First-principles data

r2SCAN+U predicts that magnesium nickel oxide (MgNiO2) in No. 166 has a r2SCAN+U thermal pressure coefficient at 300 K of 5.44 MPa/K.